brucite H2MgO2 (P-3m1), holes
functional: HSE06 + spin-orbit coupling
maximum power factor divided by relaxation time at room temperature: 20 ×10¹⁰ W/(m K² s)
maximum power factor divided by relaxation time at 600 K: 45 ×10¹⁰ W/(m K² s)
maximum power factor divided by relaxation time at 900 K: 64 ×10¹⁰ W/(m K² s)

AuScSnTe3 (P21/m)
functional: r2SCAN + spin-orbit coupling
remark: The undoped crystal's own electrons and holes change the coefficient by 10 μV/K or more up to 10¹⁹ per cm³ at 600 K and up to 10²⁰ at 900 K, and the second set's often at heavier doping and lower temperature too. Those values hang on the gap, and on giving electrons and holes the same relaxation time. r2SCAN usually makes a gap too narrow. HSE06 gives these bands a gap of 0.54 eV
Seebeck coefficient α at room temperature without doping: 74 uV/K
Seebeck coefficient α at 600 K without doping: 62 uV/K
Seebeck coefficient α at 900 K without doping: 50 uV/K

TiSnO4 (titanium tin oxide) (I41md), holes
functional: HSE06 + spin-orbit coupling
thermoelectric power (TEP) at room temperature with doping of 1e+18 per cubic centimetre: 561 uV/K
thermoelectric power (TEP) at room temperature with doping of 1e+19 per cubic centimetre: 364 uV/K
thermoelectric power (TEP) at room temperature with doping of 1e+20 per cubic centimetre: 177 uV/K
thermoelectric power (TEP) at room temperature with doping of 1e+21 per cubic centimetre: 51 uV/K

CuGdOSe (P4/nmm)
functional: HSE06 hybrid DFT
high-frequency dielectric constant: 6.59
refr. index: 2.57
Δn: 0.172
below-bandgap Fresnel reflectance: 0.193
α_e: 10.4 Å³ per formula unit

cubic La2O3, at 300 kelvin
functional: r2SCAN meta-GGA
median mean free path Λ of thermal energy carriers: 98 nm
median group velocity of heat-carrying phonons: 2.5 km s⁻¹
thermal-conductivity-weighted median phonon lifetime: 29 ps

Ca[B(OH)4]2 (P-1)
functional: r2SCAN and r2SCAN+rVV10
ω_LO,max: 3760 cm-1

Ba2CoO6Te (Fm-3m)
functional: r2SCAN+U and HSE06
frequency of the strongest IR mode: 600 cm-1
infrared intensity I_IR of the strongest IR-active phonon: 2689 km/mol
sum of infrared (IR) band intensities: 7132 km/mol
ω_LO,max: 696 cm-1

F2O7Te2V2 (P-1)
functional: HSE06 hybrid DFT
high-frequency dielectric constant: 4.10
refr. index: 2.02
Δn: 0.243
below-bandgap Fresnel reflectance: 0.115
α_e: 20.1 Å³ per formula unit

BaYAgSe2S (Cmcm)
functional: r2SCAN+rVV10
Ag root mean square displacement (1D RMSD) at 0 K: 0.045 Å
Ba root mean square displacement (1D RMSD) at 0 K: 0.040 Å
Y root mean square displacement (1D RMSD) at 0 K: 0.040 Å
Se root mean square displacement (1D RMSD) at 0 K: 0.043 Å
S root mean square displacement (1D RMSD) at 0 K: 0.051 Å

Ba4SrS5 (barium strontium sulfide) (Immm), at 600 kelvin
functional: r2SCAN+rVV10
κ_lat (a axis): 2.6 W/m·K
b-direction phonon thermal conductivity k_ph: 2.5 W/m·K
lattice part of the thermal conductivity along c: 2.2 W/m·K

orthorhombic MgSiN2 (Pna21)
functional: r2SCAN meta-GGA
one-dimensional root-mean-square displacement of nitrogen at 0 K: 4.9 pm
one-dimensional root-mean-square displacement of nitrogen at room temperature: 6.1 pm
one-dimensional root-mean-square displacement of magnesium at 0 K: 4.9 pm
one-dimensional root-mean-square displacement of magnesium at room temperature: 6.8 pm
one-dimensional root-mean-square displacement of silicon at 0 K: 3.8 pm
one-dimensional root-mean-square displacement of silicon at room temperature: 5.1 pm

VFe4AlSi2 (vanadium iron aluminum silicide) (R-3m), holes
functional: r2SCAN + spin-orbit coupling
remark: The undoped crystal's own electrons and holes change the coefficient by 10 μV/K or more up to 10¹⁸ per cm³ at 600 K and up to 10¹⁹ at 900 K, and the second set's often at heavier doping and lower temperature too. Those values hang on the gap, and on giving electrons and holes the same relaxation time
thermoelectric power (TEP) at 900 K with doping of 1e+18 per cubic centimetre: 313 uV/K
thermoelectric power (TEP) at 900 K with doping of 1e+19 per cubic centimetre: 345 uV/K
thermoelectric power (TEP) at 900 K with doping of 1e+20 per cubic centimetre: 318 uV/K
thermoelectric power (TEP) at 900 K with doping of 1e+21 per cubic centimetre: 163 uV/K

Ga2SSe2 (Cc)
functional: r2SCAN meta-GGA
frequency of the strongest IR mode: 391 cm-1
infrared intensity I_IR of the strongest IR-active phonon: 261 km/mol
sum of infrared (IR) band intensities: 1217 km/mol
ω_LO,max: 415 cm-1

LaO (lanthanum oxide) (Fddd)
functional: r2SCAN+rVV10
remark: without LO-TO splitting
highest Γ-point phonon frequency: 498 cm-1

RbCo2Se3 (rubidium cobalt selenide) (Cmcm), at 300 kelvin
functional: r2SCAN meta-GGA
phonon frequency at which cumulative κ_lat reaches 50% of the total: 47 cm-1
phonon frequency at which cumulative κ_lat reaches 90% of the total: 174 cm-1

Ca2NO3P (Pnma), holes
functional: r2SCAN + spin-orbit coupling
thermoelectric power (TEP) at 600 K with doping of 1e+18 per cubic centimetre: 681 uV/K
thermoelectric power (TEP) at 600 K with doping of 1e+19 per cubic centimetre: 483 uV/K
thermoelectric power (TEP) at 600 K with doping of 1e+20 per cubic centimetre: 288 uV/K
thermoelectric power (TEP) at 600 K with doping of 1e+21 per cubic centimetre: 119 uV/K